BaRe2O8·H2O(001) surface [P-1], a half layer of H termination above a half layer of O, a half layer of H and O, from the bulk band edges / HSE06 / electron affinity 3.07 eV
SrBiS2F [P4/nmm], (112) surface, ending in SrS over Bi, from the bulk band edges / HSE06 / electron affinity 3.72 eV
AlIn2N3(110) surface [Cmc21], InAlN termination above N, from the bulk band edges / HSE06 / electron affinity 4.01 eV
half-Heusler SnNiTi(100) surface [F-43m], a half layer of Ni termination above TiSn, from the bulk band edges / HSE06 / electron affinity 3.86 eV
La2Zn2SbAsO2 [P4mm], (102) surface, ending in O over Zn and Sb, from the bulk band edges / HSE06 / electron affinity 2.87 eV
KNa2FeO3 [Pnma], (110) surface, ending in KFeO over Na4O4, from the bulk band edges / r2SCAN+U / electron affinity 0.67 eV
MnCa2O4(101) surface [I4/mmm], a half layer of O termination above Ca, from the bulk band edges / HSE06 / electron affinity 3.28 eV
Ag3(NO3)2(N3) [Cmc21], (110) surface, ending in Ag over O, from the bulk band edges / HSE06 / electron affinity 2.91 eV
ZrSe3(010) surface [Cmcm], 2 Se termination above Zr, from the bulk band edges / r2SCAN+rVV10 / electron affinity 5.02 eV
SrGe7P12 [R-3], (11-20) surface, ending in P over P and SrGe, from the bulk band edges / r2SCAN / electron affinity 3.84 eV
Al2Ag2SeS3(110) surface [C2], S termination above Al, from the bulk band edges / HSE06 / electron affinity 3.91 eV
RhBO3(10-14) surface [R-3c], O termination above RhBO, from the bulk band edges / r2SCAN / electron affinity 5.03 eV
w-BAs(10-10) surface, BAs termination above BAs, from the bulk band edges / HSE06 / electron affinity 3.11 eV
β-ThNa2F6(10-10) surface, F termination above Na, from the bulk band edges / HSE06 / electron affinity 0.32 eV
KGdMo2O8 [P-1], (01-1) surface, ending in O over 2 O, from the bulk band edges / HSE06 / electron affinity 3.62 eV
krauskopfite (BaSi2O4(OH)2·2H2O), (100) slab, H (out of OH) termination above a half layer of O2H2, H, O (out of OH) and O, from the bulk band edges / r2SCAN / electron affinity 0.52 eV